DFT results

| Formula | Symmetry | System | Method | Result |
|---|---|---|---|---|
| SrCd2Ge2 | No. 139 | - | r2SCAN-L | electronic DOS in a window of about ±0.4 eV centered on the Fermi energy 0.345 states/eV per atom |
| Ta2Co | No. 140 | nickel-on-tantalum substitution (NiTa), substitution level 1/16 | HSE06 | electronic DOS in a window of about ±0.4 eV centered on the Fermi energy 0.584 states/eV per atom |
| HfZrW2C4 | No. 12 | - | r2SCAN | electronic DOS in a window of about ±0.4 eV centered on the Fermi energy 0.275 states/eV per atom |
| NbMoCoAl9 | No. 149 | - | LDA | electronic DOS in a window of about ±0.4 eV centered on the Fermi energy 0.670 states/eV per atom |
| La5Ga2Sn | No. 140 | - | BEEF-vdW | electronic DOS in a window of about ±0.4 eV centered on the Fermi energy 1.208 states/eV per atom |
| AgCu6In | No. 187 | neutral copper vacancy (VCu) (site 2 of 2), simulation box of 24 atoms | HSE06 | electronic DOS in a window of about ±0.4 eV centered on the Fermi energy 0.220 states/eV per atom |
| Ag4TeSeS4 | No. 8 | - | HSE06 | electronic DOS in a window of about ±0.4 eV centered on the Fermi energy 0.383 states/eV per atom |
| Sr2RuRhSi2 | No. 115 | neutral interstitial boron (B_i), simulation box of 24 atoms | PBEsol | electronic DOS in a window of about ±0.4 eV centered on the Fermi energy 0.466 states/eV per atom |
| SrRu2GeAs | No. 107 | neutral arsenic vacancy (VAs), simulation box of 25 atoms | r2SCAN | electronic DOS in a window of about ±0.4 eV centered on the Fermi energy 0.503 states/eV per atom |
| monoclinic Nb6C5 | - | sodium-on-niobium substitution (NaNb) (site 1 of 2), substitution level 1/18 | r2SCAN+SOC | electronic DOS in a window of about ±0.4 eV centered on the Fermi energy 0.290 states/eV per atom |
| Ba2YPdO6 | Fm-3m | Zr substituting for Y, 1 in 4 | PBEsol | electronic DOS in a window of about ±0.4 eV centered on the Fermi energy 0.612 states/eV per atom |
| Hf2TiN2 | No. 12 | sulfur-on-nitrogen substitution (SN) (next to 5 Hf and 1 Ti), substitution level 1/12 | HSE06 | electronic DOS in a window of about ±0.4 eV centered on the Fermi energy 0.298 states/eV per atom |
| Sc5GeS5 | No. 12 | nitrogen-on-sulfur substitution (NS) (site 2 of 3), substitution level 1/20 | LDA | electronic DOS in a window of about ±0.4 eV centered on the Fermi energy 0.205 states/eV per atom |
| Pt5GaAs | No. 123 | tin-on-arsenic substitution (SnAs), substitution level 1/4 | WC | electronic DOS in a window of about ±0.4 eV centered on the Fermi energy 0.322 states/eV per atom |
| ordered TaW4.5Mo0.5 | No. 164 | - | r2SCAN | electronic DOS in a window of about ±0.4 eV centered on the Fermi energy 0.374 states/eV per atom |
| Mg6In8Ga | R-3 | neutral In vacancy (next to 1 Ga, 7 In and 5 Mg), 30-atom cell | rVV10 | electronic DOS in a window of about ±0.4 eV centered on the Fermi energy 0.424 states/eV per atom |
| MoRh2Zn | No. 123 | - | BLYP | electronic DOS in a window of about ±0.4 eV centered on the Fermi energy 0.620 states/eV per atom |
| Ni5InTe | P4/mmm | - | WC | electronic DOS in a window of about ±0.4 eV centered on the Fermi energy 0.643 states/eV per atom |
| NiAs-type aluminum arsenide | #194 | substitutional Br impurity at the As site, 1 in 24 | HSEsol | electronic DOS in a window of about ±0.4 eV centered on the Fermi energy 0.096 states/eV per atom |
| YRhAu2 | No. 123 | lutetium-on-yttrium substitution (LuY), substitution level 1/8 | r2SCAN | electronic DOS in a window of about ±0.4 eV centered on the Fermi energy 0.176 states/eV per atom |
| Sc8Ir4ZnIn | C2/m | - | r2SCAN | electronic DOS in a window of about ±0.4 eV centered on the Fermi energy 0.592 states/eV per atom; mixing enthalpy with respect to R-3m Sc4Ir2In and R-3m Sc4Ir2Zn 6.210 meV per atom |
| LaCaAu2Ga2 | No. 12 | - | SOGGA | electronic DOS in a window of about ±0.4 eV centered on the Fermi energy 0.638 states/eV per atom |
| TaRh3 | No. 166 | - | SOGGA | electronic DOS in a window of about ±0.4 eV centered on the Fermi energy 0.589 states/eV per atom |
| In5GaN4Sb2 | No. 8 | arsenic-on-nitrogen substitution (AsN) (site 3 of 4), 8.33% As-doped | r2SCAN+SOC | electronic DOS in a window of about ±0.4 eV centered on the Fermi energy 0.123 states/eV per atom |